DFT results

At the EAM (force field) level, Fe2PtNi (Pmmm) shows a volume of 11.8 A^3/atom.

At the PBEsol level, Ge(P) in trigonal B2NP (No. 156) (1 in 9) shows a computed highest occupied to lowest unoccupied eigenvalue gap of 0.000 eV.

According to PBE+D3(BJ), Sb substituting for Se (site 2 of 2) in In4TeSe2S (P3m1) (1 in 8) (remark: doubtful: the moment doesn't fit the electron count, so bands are partly filled on this k-mesh) has a total magnetic moment per cell of 0.543 μ_B and a maximum spin magnetic moment on a single atom of 0.053 μ_B.

According to PBEsol+D3, a 2D form of brucite MgH2O2 (1 layer) has an ionization potential of 4.50 eV.

At the PBEsol level, Mo substituting for Cr (next to 4 Cr and 4 Si) in Cr3Si (Fm-3m) (1 in 24) shows a substitution energy of 0.54 eV.

At the PBE level, Se(Cl) (next to 1 Mg and 2 Zn) in a sheet of ZnMg2Cl6 (1 in 18) (remark: doubtful) shows an ionization potential of 7.18 eV.

At the PBE level, tetragonal WGeSi (No. 107) shows a DOS near EF (about ±0.2 eV) of 0.157 states/eV per atom and an average vF of 4.971 10⁵ m/s.

At the SevenNet-l3i5 (machine-learned potential) level, rhombohedral ordered AlP0.5As0.5 (No. 160) shows a volume of 22.0 A^3/atom.

At the SevenNet-l3i5 (machine-learned potential) level, the (100) surface of Pd4S (P-421c) (5.1 Å film) shows a surface energy per unit area of 0.69 J m-2.

According to SCAN, Sb(Si) in cubic NiCo3Si8 (No. 221) (1 in 16) (remark: doubtful: it includes the strain energy of another functional's geometry) has a substitution energy of 1.71 eV.

At the MACE-MPA-0 (machine-learned potential) level, monoclinic GaAl2GdO6 (No. 8) (remark: doubtful: the cell and its end members may not have kept one structure) shows a formation energy referenced to the C2/m phases of AlGaO3 and GdAlO3 of 83.66 meV/atom.

According to r²SCAN, monoclinic SiGe2S6 (No. 5) has a computed band gap of 1.95 eV.